Simulation summary

We ran r²SCAN+rVV10 on RbLaSeS (R3m) (at 300 K) and found that its frequency at which the normalised accumulated lattice thermal conductivity for 100 nm crystallites reaches 50% is 57 1/cm and its frequency at which the normalised accumulated lattice thermal conductivity for 100 nm crystallites reaches 90% is 104 1/cm.
When BaReH$_9$ (Cmcm) is calculated with HSE06 hybrid DFT, the high-frequency dielectric constant is 3.52, the refraction index is 1.87, the optical birefringence is 0.040, the normal-incidence reflectance below the band gap is 0.093 and the electronic polarizability α$_e$ is 12.3 Å³ per formula unit.
We ran r²SCAN + SOC on electrons in Mg$_2$Ge$_3$O$_8$ (C2/m) and found that its max. power factor/τ (T = 300 K) is 2.5 ×10¹⁰ W/(m K² s), its max. power factor/τ (T = 600 K) is 6.8 ×10¹⁰ W/(m K² s) and its max. power factor/τ (T = 900 K) is 12 ×10¹⁰ W/(m K² s).
When Pb$_3$Zr$_2$TiO$_9$ (Cm) is calculated with r2SCAN meta-GGA (remark: signs depend on the cell's orientation), the e$_{31}$ component of the piezoelectric stress tensor is -2.26 C/m², the e$_{32}$ component of the piezoelectric stress tensor is -0.05 C/m², the e$_{33}$ component of the piezoelectric stress tensor is 5.30 C/m² and the e$_{35}$ component of the piezoelectric stress tensor is 1.01 C/m².
When Li3LaBi2 (P-3m1) is calculated with r²SCAN + SOC (remark: The undoped crystal's own electrons and holes change the coefficient by 10 μV/K or more up to 10¹⁹ per cm³ at 300 K, up to 10²⁰ at 600 K and up to 10²⁰ at 900 K, and the second set's often at heavier doping and lower temperature too. Those values, of which some even have their sign reversed, hang on the overlap, and on giving electrons and holes the same relaxation time. r2SCAN can close a real gap. HSE06 gives these bands no gap), the Seebeck coefficient α at 300 K without doping is -31 uV/K, the Seebeck coefficient α at 600 K without doping is -16 uV/K and the Seebeck coefficient α at 900 K without doping is -6 uV/K.
We ran r²SCAN+rVV10 on Ba$_2$Sr$_2$Bi$_2$O (I4/mmm) and found that its vibrational free energy F$_{vib}$ at T = 50 K is 19 meV/atom, its vibrational free energy F$_{vib}$ at T = 100 K is 11 meV/atom, its vibrational free energy F$_{vib}$ at T = 200 K is -19 meV/atom, its vibrational free energy F$_{vib}$ at T = 298 K is -60 meV/atom, its vibrational free energy F$_{vib}$ at T = 600 K is -232 meV/atom and its vibrational free energy F$_{vib}$ at T = 1000 K is -519 meV/atom.
When LaAgSnTe$_3$ (P2$_1$/m) is calculated with r²SCAN and r²SCAN+rVV10, the highest polar LO phonon frequency is 151 1/cm.
We ran r²SCAN + SOC on electrons in CaGe(PO$_4$)$_2$ (C2/c) and found that its max. power factor/τ (T = 300 K) is 6.0 ×10¹⁰ W/(m K² s), its max. power factor/τ (T = 600 K) is 17 ×10¹⁰ W/(m K² s) and its max. power factor/τ (T = 900 K) is 28 ×10¹⁰ W/(m K² s).
When PaPt$_3$ (P6$_3$/mmc) is calculated with PBEsol + SOC, the plasma frequency is 3.1 eV, the RMS Fermi speed is 0.36 ×10⁶ m/s, the D(E$_F$) including both spins is 0.50 per eV per atom, the dimensionless electron–phonon coupling (EPC) strength λ is 0.30, the λ$_{tr}$ is 0.29 and the phonon energy ħω where cumulative λ$_{tr}$(ω) reaches λ$_{tr}$/2 is 9.8 meV.
We ran r2SCAN meta-GGA on W5Si3-type Cr$_5$Si$_3$ and found that its vibrational free energy F$_{vib}$ at T = 50 K is 51 meV/atom, its vibrational free energy F$_{vib}$ at T = 100 K is 50 meV/atom, its vibrational free energy F$_{vib}$ at T = 200 K is 41 meV/atom, its vibrational free energy F$_{vib}$ at T = 298 K is 23 meV/atom, its vibrational free energy F$_{vib}$ at T = 600 K is -71 meV/atom and its vibrational free energy F$_{vib}$ at T = 1000 K is -255 meV/atom.
We ran r2SCAN meta-GGA on Lu$_2$CdS$_4$ (Fd$\bar{3}$m) (at 600 K) and found that its cubic-to-harmonic force ratio in percent at classical thermal displacements is 28, its 100 × τ$_{4ph}$⁻¹/τ$_{total}$⁻¹ for heat-carrying modes is 17 and its Wigner coherence term as a percentage of total κ$_L$ is 6.
We ran r²SCAN+rVV10 on AgVP$_2$S$_6$ (P2/c) and found that its vibrational free energy F$_{vib}$ at T = 50 K is 47 meV/atom, its vibrational free energy F$_{vib}$ at T = 100 K is 43 meV/atom, its vibrational free energy F$_{vib}$ at T = 200 K is 27 meV/atom, its vibrational free energy F$_{vib}$ at T = 298 K is 2 meV/atom, its vibrational free energy F$_{vib}$ at T = 600 K is -115 meV/atom and its vibrational free energy F$_{vib}$ at T = 1000 K is -328 meV/atom.